Q: What does HSE06 give for an N atom (bonded to 2 Si at 1.73 to 1.77 Å and 1 Ga at 1.92 Å; 2.5 Å from the defect's centre; 1.2 Å into the amorphous Si3N4 from the interface at the Ga face (0001) of GaN) at an N vacancy (charge -1; 3.4 Å into the amorphous Si3N4 from the interface at the Ga face (0001) of GaN) in a stack of Si₃N₄ on polar-face GaN (remark: one small model of the interface)?
A: The ground-state N partial charge from intrinsic atomic orbitals is -1.04 e.

Task: estimate the ωB97M-V/SMD//B3LYP-D4 with 12 explicit outer waters plus a DLPNO-CCSD(T) correction found without them result for the reaction [NbO(O₂)₂(H₂O)₂]⁻ + H₂O₂ ⇌ [Nb(O₂)₃(H₂O)₂]⁻ + H₂O in aqueous solution (ligand, in any protonation state: peroxide) (remark: not checked against measurements, and ωB97M-V/SMD's mean absolute error on binding constants is 2.5 log units).
Answer: logarithmic equilibrium constant log K at 25 °C 3.8

Task: estimate the r2SCAN result for an O atom (bonded to 2 Ga; to 3 Ga without the defect; 3.16 Å from the defect) at interstitial H (charge -1; as a hydroxyl; nearest metals Ga at 2.4 Å, Ga at 2.4 Å, Ga at 2.9 Å, Ga at 3.3 Å and Ga at 3.4 Å) in amorphous Ga2O3 (remark: such values missed their lab check; a learned potential made the glass; metals trap two of the electrons; includes a lasting rearrangement of the glass; the sign means little, as η is near 1).
Answer: NQCC C_Q for ¹⁷O -5.20 MHz and η_Q 0.91

Q: What does rev-vdW-DF2 give for CH3 adsorbed on Rh(211) precovered with 1.7 (EtCp) per nm² (1.78 nm² cell) (remark: this method missed its lab check on clean surfaces)?
A: The energy of adsorption (negative = exothermic) is -2.39 eV.

Task: estimate the HSE06 result for Be_B in h-BN (P6₃/mmc, no. 194) (at the measured lattice, charge 0, spin 1/2, about C2v symmetry, nucleus: N with 3 B at 1.44 to 1.45 Å, 4.24 Å from the atom with the most spin).
Answer: ¹⁴N HFC principal value A_ii (lowest in magnitude) -0.33 MHz, ¹⁴N HFC principal value A_ii (second largest in magnitude) -0.52 MHz, largest-magnitude principal value of the ¹⁴N hyperfine tensor 6.54 MHz and part of the ¹⁴N hyperfine constant a_iso due to core-electron spin polarization -2.38 MHz

Task: estimate the HISS result for an extra carbon atom in an interstitial position near the (001) Si/SiO₂ boundary (atomistic model 2) (bonded to 3 Si (charge +1) or 3 Si (charge -2), 1.3 Å into Si from interface 1) (remark: one site in one model; includes a wider rearrangement of the stack; the defect moves or rebonds away from this site; the same calculation in HSE06 missed its lab check).
Answer: defect effective U parameter centered on charge state 0 1.62 eV

Q: What does r2SCAN give for the Al_Hf-Ta_Hf associate in hafnium oxide HfO₂ (Pca2₁, no. 29) (lowest formation energy configuration for each q) (remark: not checked against measurements)?
A: The relaxation volume in charge state 0 is -6.0 Å3, the dE_f/dε for biaxial strain in the (001) plane, tension positive, q = 0 is 92 meV/% and the formation energy change per unit tensile strain under [100] uniaxial stress, defect charge 0 is -17 meV/%.

Task: estimate the rev-vdW-DF2//r2SCAN+rVV10 result for the reaction N-H* + SiH(NMe2)3 → N-SiH(NMe2)2* + HNMe2 (first ligand exchange) on TiN(111) surface with every next-layer N site occupied by NH (surface cell area 0.93 nm²) (remark: r2SCAN+rVV10 missed its lab check on barriers).
Answer: ΔE‡ (from the adsorbed state) 1.74 eV, transition state energy with respect to the isolated reactants 1.14 eV, ΔE‡_rev (adsorbed products) 1.99 eV and overall energy barrier including desorption (largest rise from any state to a later one) 1.74 eV

Task: estimate the r2SCAN+rVV10 result for rock salt-type AlN:Sr,Hf (12.5% Sr, 12.5% Hf, relative to all cations) (relaxed lattice parameters and positions (zero stress), one Al₃₆Sr₆Hf₆N₄₈ SQS, no configurational averaging).
Answer: effective coordination number of Al 4.7, mean bond length at Al sites 1.999 angstrom, effective coordination number of Hf 5.6, mean bond length at Hf sites 2.186 angstrom, effective coordination number of Sr 5.7 and mean bond length at Sr sites 2.461 angstrom

Task: estimate the r2SCAN ΔSCF on r2SCAN+rVV10 geometries result for a C atom (bonded to 2 N, and to Zr of the surface) of intact adsorbed 1,3-dimethylimidazol-2-ylidene on hydroxylated monoclinic ZrO2(-111), with 4.5 bridging OH per nm² (coverage 0.75 per nm²) (remark: its lab check passed, but had no case like this; a bond of the surface opens).
Answer: BE(C 1s) relative to E_vac of the surface prior to adsorption (single-line experimental calibration) 290.38 eV

Q: What does r2SCAN on HSE06 geometries give for the Mg_Hf-W_Hf associate in hafnium zirconium oxide HfZrO₄ (Pc, no. 7) (polar orthorhombic phase, Hf and Zr in alternate (001) planes, charge -2, spin 1, about C1 symmetry, nucleus: Zr with 7 O at 2.07 to 2.31 Å, 3.4 Å from the atom with the most spin) (remark: hardly checked against measurements for such a metal; the isotropic part lacks core polarization; in a test radical the isotropic part was over 25% off the all-electron value)?
A: The b(⁹¹Zr) (axial hf coupling, A∥ = a + 2b) is -0.47 MHz.

Q: What does rev-vdW-DF2 give for the band of the antisymmetric C-H stretch of CH3 bonded to C (one mode per cell) at the reacting site before the step Et* → CH2=CH2* + H* (earlier: Et is adsorbed alone) on bare Mo(110) (1.1 nm² cell)?
A: The bond length averaged over the stretching bonds is 1.101 angstrom.

Q: What does r2SCAN give for F on N's site next to Li on Ga's site in wurtzite GaN (P63mc) (charge 0, Cs symmetry, local vibrational mode: the 2nd highest of 6, mostly of atoms other than the defect's Li and F) (remark: may lie within the host's longitudinal optical band)?
A: The harmonic wavenumber is 753 cm⁻¹ and the ω_harm (72-site cell, 1 k-point) is 762 cm⁻¹.

Task: estimate the PBEsol result for polar orthorhombic (Pca21) ZrO2 with La on 6.25% of the cation sites and compensating vacancies on 1.56% of the O sites (clamped to the polar phase's (001) plane at -3% biaxial strain, in its own lowest orientation, one quasi-random Zr30La2O63 cell) (remark: not checked against measurements).
Answer: calculated band-gap energy (counting any defect levels) 3.49 eV

Task: estimate the HSE06 on r2SCAN geometries result for an O atom (of a hydroxyl; neighbours Zn at 2.01 Å (which has 4 O), Zn at 2.06 Å (4 O), In at 2.17 Å (5 O); H at 0.999 Å; 1.0 Å from the defect) at an O vacancy holding two H (charge +2; as one H on metal and a hydroxyl; the missing O was bonded to 4 Zn; nearest metals Zn at 1.9 Å, Zn at 2.0 Å, Zn at 2.2 Å, Zn at 2.4 Å and Zn at 2.7 Å) in amorphous In-Zn oxide (In:Zn = 1:5) (remark: such values missed their lab check; a learned potential made the glass).
Answer: NQCC C_Q for ¹⁷O -4.89 MHz and η_Q 0.46

Q: What does r2SCAN give for Be in solid solution in tantalum carbide Ta₂C (P3̄m1, no. 164) (chemical-potential range limited by precipitation of the pure elements or by vacancies forming spontaneously, without other compounds as competing phases) (remark: not checked against measurements)?
A: The Ta-rich equilibrium activation enthalpy of interstitial diffusion, with its most stable site as the zero of energy is 4.00 eV and the C-rich equilibrium activation enthalpy of interstitial diffusion, with its most stable site as the zero of energy is 3.30 eV.

Q: What does r2SCAN+rVV10 give for a 5-layer stack of H-MoTe2 in AbA BcB CaC BcB AbA stacking (stacking written from the bottom layer up, anion sites capitalized)?
A: The interlayer gap d between layers 1 and 2 from the bottom, measured between facing atomic planes is 3.566 angstrom, the interlayer gap d between layers 2 and 3 from the bottom, measured between facing atomic planes is 3.560 angstrom, the interlayer gap d between layers 3 and 4 from the bottom, measured between facing atomic planes is 3.560 angstrom and the interlayer gap d between layers 4 and 5 from the bottom, measured between facing atomic planes is 3.566 angstrom.

Q: What does r2SCAN+rVV10 give for the reaction RuO4 → RuO3* + O* (dissociative adsorption) on uncovered Ir(111) surface (surface cell area 1.02 nm²)?
A: The ΔE_ZPE of the intrinsic activation barrier (adsorbed state → TS) is -0.02 eV, the change in the transition-state energy on including ZPE, versus separated reactants is -0.01 eV, the ZPE contribution to the adsorption energy of the precursor state before reaction is 0.01 eV and the difference in zero-point energy between the product and the separated reactants (product minus reactants) is -0.01 eV.

Q: What does ωB97M-V//ωB97X-D3(BJ) give for gaseous MoCl5(OSiMe3) (name: pentachloro(trimethylsiloxo)molybdenum)?
A: The anion relaxation energy (E_relaxed − E_neutral geometry) is -0.30 eV.

Q: What does r2SCAN give for Ru_Sc in Sc-Al compound ScAl (Pm3̄m, no. 221)?
A: The Ru Bader charge is -3.38 e, the Ru magnetic moment is 0 μB, the trace of the relaxation volume tensor is -8.3 Å3 and the minimum Ru-Al distance is 2.60 angstrom.

Q: What does G0W0@ωB97X-D3(BJ)//ωB97X-D3(BJ) give for gaseous Zn(dmae) (name: (2-dimethylaminoethoxo)zinc) (remark: not checked against measurements)?
A: The BE of occupied level 13 (levels counted from the highest, degeneracies grouped) is 15.0 eV, the BE of occupied level 14 (levels counted from the highest, degeneracies grouped) is 16.0 eV, the BE of occupied level 15 (levels counted from the highest, degeneracies grouped) is 16.0 eV, the BE of occupied level 16 (levels counted from the highest, degeneracies grouped) is 16.2 eV, the BE of occupied level 17 (levels counted from the highest, degeneracies grouped) is 16.5 eV and the BE of occupied level 18 (levels counted from the highest, degeneracies grouped) is 16.5 eV.

Q: What does HSE06 on r2SCAN+rVV10 geometries give for Re-substituted 2H-MoS₂ (P63/mmc, 4.17% of Mo replaced, N_Re = 7.7×10²⁰ cm⁻³) (bulk layered material, ordered neutral dopants, lattice constants fixed at pristine r2SCAN+rVV10 values, SOC neglected) (remark: not checked against measurements; the sampled k-points may miss some valleys)?
A: The E_F − E_C (undoped host with the same number of electrons in jellium) is 0.083 eV.

Q: What does harmonic transition-state theory on optB88-vdW//rev-vdW-DF2 give for Ta(CH₃)₃Cl₂* dissociation to Ta(CH₃)₃Cl* + Cl* on the (101̄2) face of Si-terminated TaSi₂ carrying 3.9 N(CH₃)₂ per nm² (1.53 nm² surface supercell) (remark: the same calculation in rev-vdW-DF2 missed its lab check on clean surfaces' barriers; may be too fast, as any rise to the separated fragments isn't counted)?
A: The log10(k_1/s⁻¹), forward step, T = 200 °C is -2.6, the log10(k_1/s⁻¹), forward step, T = 300 °C is -0.1, the log10(k_1/s⁻¹), forward step, T = 400 °C is 1.7 and the log10(reaction probability per collision from the gas) at 300 °C, site blocking by the layer ignored is -11.8.

Q: What does r2SCAN+rVV10 give for a C atom (bonded to 2 H and 2 C; one of 2 alike) of intact adsorbed butanal on pristine cobalt (0001) substrate (coverage 1.19 × 10¹⁴ cm⁻²)?
A: The bond length d(C-H) is 1.09 angstrom, the smallest bond length d(C–C) is 1.52 angstrom, the longest C-C bond distance is 1.53 angstrom and the vertical offset Δz from the highest non-H atom of the pre-adsorption surface is 4.1 angstrom.

Task: estimate the HSE06 result for the v_O-v_O associate in theta-Al₂O₃ (charge +1, spin 1/2, on the O site with 3 Al at a mean 1.83 Å and the O site with 3 Al at a mean 1.79 Å, about C1 symmetry, nucleus: Al with 2 O at 1.78 to 1.81 Å, with the most spin) (remark: this charge is never the stable one; the isotropic part lacks core polarization).
Answer: smallest-magnitude principal value of the ²⁷Al hyperfine tensor -32.0 MHz, intermediate-magnitude principal value of the ²⁷Al hyperfine tensor -41.8 MHz and largest-magnitude principal value of the ²⁷Al hyperfine tensor 45.1 MHz

Q: What does LAK on r2SCAN geometries give for InGaZnO₄:B (R3m) at a doping concentration of 7.7×10²⁰ cm⁻³ (6.25% of Ga replaced) (Ga and Zn ordered into separate layers, periodic C_1h impurity centers in the neutral charge state, lattice vectors from r2SCAN before doping, SOC off) (remark: not checked against measurements; the valence band edge is ill-defined)?
A: The valence band edge shift due to doping (lowest split component) is -0.153 eV, the spectral weight of the lowest sublevel of the split valence band edge is 58 %, the doping-induced shift of the second-lowest VBM-derived level is 0.267 eV and the spectral weight of the second-lowest VBM-derived level is 32 %.

Task: estimate the PBEsol result for Nb self-diffusion along the Σ5 (210)[001] symmetric tilt grain boundary in bcc Nb (remark: the same calculation in r2SCAN missed its lab check).
Answer: V_Nb formation energy 1.08 eV and SIA formation energy of Nb 0.79 eV

Q: What does r2SCAN+rVV10 give for one NO molecule in amorphous SiBCN containing 8 atomic percent hydrogen (modeled as Si₂₈B₂₄N₅₄C₈H₁₀) (at one cell's bottleneck, in a ring of 5 Si, 2 B and 7 N atoms, centred 1.27 Å from the nearest atom of the undisturbed glass, closest contact N to H 2.08 Å) (remark: not checked against measurements; the glass is a bond-switching model; the search can miss sites where the gas takes an electron or reacts; for the intact gas, which may also react with the glass)?
A: The permeation activation energy E_P (maximum along the most favorable pathway through the glass, measured from the free gas) is 0.73 eV and the ZPE correction to the activation energy of permeation is 0.05 eV.

Task: estimate the r2SCAN+rVV10 result for one H2 molecule in Hf₂Si₂O₅N₂ (amorphous) (min.-energy site, 1 cell, d(center–nearest atom) = 2.54 Å in pristine glass, min. contact d(H···N) = 2.41 Å) (remark: not checked against measurements; a learned potential made the glass).
Answer: ΔE_sol (free gas → dissolved state, negative if exothermic) -0.11 eV and ZPE correction to the solution energy 0.12 eV

Q: What does r2SCAN+rVV10 give for a single W adatom on Cu(100) with a quarter monolayer of O (remark: this method missed its lab check on metal adatoms; a lower site may have been missed; the adatom is metastable, as it's lower once it enters or rearranges the surface; the added element's arrangement is assumed)?
A: The adsorption energy relative to the free atom (negative = bound) is -2.819 eV.

Task: estimate the r2SCAN+rVV10 result for the TiN/o-ZrO₂/TiN stack in short circuit ((001)-oriented Pca2_1 film, Ti-terminated (111) electrodes) (8 cation planes thick, rock-salt TiN strained to fit the film, abrupt single-domain model, polarization counted from cubic fluorite, with 1/2 O removed and 1/2 N added for each outermost cation at its top interface, polarized toward the top interface) (remark: not checked against measurements; a band edge is near the Fermi level in r2SCAN+rVV10, so carriers may spill into the film; electrons in the film probably pin an interface's barrier; a band edge is near the Fermi level in r2SCAN+rVV10, so carriers may spill into the film in the reference capacitor; electrons in the film probably pin an interface's barrier in the reference capacitor).
Answer: shift in the top-electrode electron injection barrier, referenced to the stoichiometric interface -0.06 eV

Task: estimate the PBEsol ΔSCF on HSE06 geometries result for an added O atom (bonded to 1 O at 1.41 Å, 1 Zn at 2.01 Å and 1 In at 2.33 Å; 6.2 Å into the amorphous InGaZnO4 from the interface) at interstitial O (charge +2; 6.2 Å into the amorphous InGaZnO4 from the interface) in a stack of amorphous SiO₂ film on amorphous InGaZnO₄ (remark: atoms' shifts narrowly missed their lab check; one small model of the interface; includes a wider rearrangement of the stack; an unsure alignment; atoms move off their sites).
Answer: ΔBE(O 1s) vs. the interior mean of defect-free amorphous InGaZnO₄ 2.01 eV, O 1s binding energy shift due to initial-state effects, relative to the line averaged over the interior of the amorphous InGaZnO₄ before the defect is introduced 1.96 eV and total minus initial-state O 1s BE shift, both measured from the mean line inside the amorphous InGaZnO₄ with the defect absent 0.05 eV